Simulation summary

Compound; Space group; System; Method; Remark; Result
IrFeB(100) slab; Fdd2; film thickness 8.4 Å; PBEsol; -; net moment 0.83 μB per atom
SnCoF6; R-3; Cu replacing Co, sublattice concentration 1/4; r²SCAN; doubtful: the run may have ended in a false, metastable or unconverged electronic or spin state; substitution energy 1.68 eV
RuYKH6; F-43m; Rb replacing K, sublattice concentration 1/8; PET-OMat-S (machine-learned potential); -; substitution energy 0.83 eV
GaIn5N6; Cm; neutral In vacancy (site 3 of 5), supercell size: 36 atoms; HISS; -; "calculated widest gap near the Fermi level 1.393 eV; calculated gap between filled and empty levels 1.393 eV; net spin moment of the cell 3 μB; largest spin moment on one atom 0.773 μB"
RuHf2Si2; P4/mbm; neutral Hf vacancy, supercell size: 30 atoms; r²SCAN; -; "mean outward shift of the defect site's first shell of neighbours -0.061 Å; largest shift of a host atom 0.171 Å"
Ni3IrHf2Si4; P-4m2; vanadium replacing Hf, sublattice concentration 1/8; r²SCAN; -; "lattice constant a 3.724 Å; lattice constant c 9.876 Å; mean distance from the doped site to its 16 nearest neighbours 2.966 Å; change in volume per atom -0.405 %"
molybdenum oxide tetrachloride; I4; P replacing O, sublattice concentration 1/4; HSE06+D3(BJ); doubtful: it includes the strain energy of another functional's geometry; substitution energy 4.82 eV
SnZr5Ge2; Fmmm; Sb replacing Ge, sublattice concentration 1/8; r²SCAN+SOC; -; substitution energy 0.32 eV
AuNb4SiC2; P-6m2; neutral C vacancy, 32-atom cell, chemical potentials of the pure elements; HSE06; doubtful: it includes the strain energy of another functional's geometry; defect formation energy 2.78 eV
PdAu3In2; C2/m; -; HSE06; -; density of states within about 0.4 eV of the Fermi level 0.248 states/eV per atom
TiTaO4; P2/c; -; PBEsol+SOC; -; "density of states within about 0.4 eV of the Fermi level 0.422 states/eV per atom; largest spin moment on one atom 0.759 μB; largest orbital moment on one atom, in size 0.021 μB"
B3P2As; P3m1; neutral B vacancy (next to 1 As and 3 P), 24-atom cell; PBEsol; -; "mean outward shift of the defect site's first shell of neighbours 0.032 Å; largest shift of a host atom 0.081 Å"
HgK2Cl4(001) slab; C2/m; film thickness 13.8 Å; HSE06; -; calculated band gap 4.12 eV
InAuLu; P31m; Ga replacing Au (next to 3 In and 6 Lu), sublattice concentration 1/9; r²SCAN+SOC; doubtful: it includes the strain energy of another functional's geometry; substitution energy 0.98 eV
Pb3CdS4; Imm2; In substituting for Pb (5-fold site), 1 in 9; r²SCAN+rVV10; -; substitution energy 0.40 eV
CuPtNb; P-6m2; neutral Pt vacancy, 36-atom cell, chemical potentials of the pure elements; r²SCAN; doubtful; defect formation energy 2.11 eV
Al7Mg2Ca3; -; slab cut parallel to the (100) plane, about 14 Å thick, orientation given in the ordered crystal's axes, with gallium in place of the outermost aluminum; r²SCAN; doubtful: a label or description may not fit the structure that was computed; density of states within about 0.2 eV of the Fermi level 0.408 states/eV per atom
ScYLa2; Cm; neutral La vacancy (site 2 of 2), supercell size: 36 atoms; HSE06; -; density of states within about 0.4 eV of the Fermi level 1.107 states/eV per atom
PdPt6Mg; Fm-3m; -; PBEsol; -; density of states within about 0.4 eV of the Fermi level 0.973 states/eV per atom
Fe2RhRuP4; Pm; -; r²SCAN; -; net moment 0.08 μB per atom
Pt3Co(111) slab; Pm-3m; film thickness 4.4 Å; HSE06; -; work function 5.30 eV
Ag7Cu2; C2/m; (100) surface, 17.3 Å film; r²SCAN; -; surface energy 1.26 J/m²
γ-CuTi-type AgTi; -; Sn replacing Ag, sublattice concentration 1/16; r²SCAN; -; density of states within about 0.4 eV of the Fermi level 0.553 states/eV per atom
Ca2Pd6Sn; P-3m1; -; r²SCAN+D3(BJ)+SOC; -; volume 18.6 Å³ per atom